DFT (LDA) predicts that an atomically thin sheet of 3R-MoS2 in R3m, rhombohedral (3 layers thick) (remark: doubtful) has a conduction band minimum below the vacuum level of 4.6 eV. Experiment gives MoS2 (P63/mmc) an electron affinity of 4 eV.